First-principles data

SevenNet-l3i5 (machine-learned potential) run on Ir₄Co (I4/m) finished: volume = 14 Å³ per atom
MACE-MPA-0 (machine-learned potential) run on TaPd2Cu (P4/mmm) finished: volume = 15 Å³ per atom
PBEsol run on La4Co2SiGe3 (Cm) finished: volume = 22 Å³ per atom
r²SCAN+rVV10 run on Rb₂MgHF₃ (Immm) finished: volume = 16 Å³ per atom